Simulation summary

monoclinic MgAgZn4Al6 in C2/m by LDA (remark: doubtful: it includes the strain energy of another functional's geometry) -> mixing energy relative to MgZn2Al3 and AgZn2Al3 in the Cmmm structure 1.043 meV per atom